{"compound": "CrVO4-type VPO4", "method": "r2SCAN+U", "magnetic moment [μB/atom]": 0.00}
{"compound": "W11Al4", "space_group": "P-1", "system": "(001) face", "method": "r2SCAN meta-GGA", "WF [eV]": 4.44}
{"compound": "Ta2S", "space_group": "Pbcm", "method": "r2SCAN meta-GGA", "modulus of rigidity (G) [GPa]": 79, "E [GPa]": 202}
{"compound": "Pt2Ge", "space_group": "I4/mmm", "system": "(001) surface", "method": "the study of adsorption in BEEF-vdW (on RPBE's structures)", "BEEF-vdW ensemble spread of the O* binding energy [eV]": 0.15, "BEEF-vdW uncertainty in the adsorption energy of CO [eV]": 0.19, "standard deviation of E_ads(O) − E_ads(CO) over the BEEF-vdW ensemble [eV]": 0.29}